K<sub>8</sub>Bi<sub>2</sub>Se [Immm, no. 71]
functional: r2SCAN+rVV10
Se 4p electron count per atom (filled states): 5.4
DOS-weighted average of E − E<sub>VBM</sub> over occupied Se 4p states: -2.04 eV

Y2AgSe [R-3m]
functional: r2SCAN+rVV10
distance between the nearest yttrium and selenium atoms: 2.89 Å
distance between the nearest yttrium and silver atoms: 2.97 Å

Cr<sub>5</sub>Se<sub>8</sub> [P-3m1, no. 164]
functional: DFT (r2SCAN)
Cr 3d electron count per atom (filled states): 4.8
E<sub>F</sub>-referenced center of mass of the occupied Cr 3d partial DOS: -2.23 eV
Se 4p electron count per atom (filled states): 4.5
E<sub>F</sub>-referenced center of mass of the occupied Se 4p partial DOS: -2.89 eV

Rb<sub>2</sub>Li<sub>2</sub>SnO<sub>4</sub> [C2/m, no. 12]
functional: DFT (r2SCAN)
zz component of the Rb electric-field-gradient tensor in its principal axis system: -6.95 ×10²¹ V/m²
EFG asymmetry parameter η at the Rb site: 0.02
magnitude of C<sub>Q</sub>(Rb): 22.4 MHz
highest nuclear quadrupole resonance frequency of rubidium: 11.2 MHz
zz component of the Li electric-field-gradient tensor in its principal axis system: -0.16 ×10²¹ V/m²
EFG asymmetry parameter η at the Li site: 0.44

Ba<sub>3</sub>GeO [Pnma, no. 62]
functional: r2SCAN+rVV10
average volume per atom: 30.5 Å^3/atom

Ce2Pt2In [P4/mbm]
functional: DFT (r2SCAN)
mean Bader effective charge Q<sub>B</sub> of Ce: 1.52 e
mean Bader effective charge Q<sub>B</sub> of Pt: -1.42 e
mean Bader effective charge Q<sub>B</sub> of In: -0.19 e

Ca<sub>2</sub>GdOsO<sub>6</sub> [C2/m, no. 12]
functional: DFT (r2SCAN)
hole effective mass at 5° from the normal to the bc plane: 2.2 mₑ
hole eff. mass (b direction): 5.8 mₑ
hole effective mass m<sub>h</sub>* at 5° from [001]: 6.1 mₑ

Ba<sub>3</sub>Zn<sub>2</sub>(BO<sub>3</sub>)<sub>3</sub>F [Pnma, no. 62]
functional: DFT (r2SCAN)
ΔE(VB1–VB2): 0.00 eV

K<sub>3</sub>ReO<sub>2</sub>(CN)<sub>4</sub> [P-1, no. 2]
functional: r2SCAN shifted to the HSE06 gap
threshold energy for direct absorption of 1 per micrometer: 5.15 eV
theoretical offset of the absorption onset above the band gap: 1.21 eV
threshold energy for direct absorption of 10 per micrometer: 5.18 eV
linear absorption coefficient (direct transitions, 589 nm): 0.00 per μm
maximum theoretical PV efficiency for a 0.5-micrometer-thick absorber (direct absorption only): 0.0 %

rokühnite (FeCl<sub>2</sub>·2H<sub>2</sub>O)
functional: r2SCAN+U+rVV10
average Bader volume of Fe: 10.3 Å³
average Bader volume of O: 17.1 Å³
average Bader volume of H: 2.0 Å³
average Bader volume of Cl: 28.2 Å³

La<sub>2</sub>Co<sub>2</sub>Si [C2/c, no. 15]
functional: DFT (r2SCAN)
zz component of the La electric-field-gradient tensor in its principal axis system: -13.9 ×10²¹ V/m²
EFG asymmetry parameter η at the La site: 0.40
magnitude of C<sub>Q</sub>(La): 69.3 MHz
highest nuclear quadrupole resonance frequency of lanthanum: 14.6 MHz
zz component of the Co electric-field-gradient tensor in its principal axis system: 6.88 ×10²¹ V/m²
EFG asymmetry parameter η at the Co site: 0.23

Y4MgFe [C2/m]
functional: DFT (r2SCAN)
Y 4d electron count per atom (filled states): 2.2
E<sub>F</sub>-referenced center of mass of the occupied Y 4d partial DOS: -1.19 eV
Fe 3d electron count per atom (filled states): 6.8
E<sub>F</sub>-referenced center of mass of the occupied Fe 3d partial DOS: -2.42 eV